| Formula | Space group | Theory | PDOS(E<sub>F</sub>) of platinum 5d orbitals per eV per atom of Pt | PDOS(E<sub>F</sub>) of tin 5s orbitals per eV per atom of Sn | PDOS(E<sub>F</sub>) of tin 5p orbitals per eV per atom of Sn |
|---|---|---|---|---|---|
| PtSn4 | Ccce | r²SCAN | 0.16 | 0.070 | 0.23 |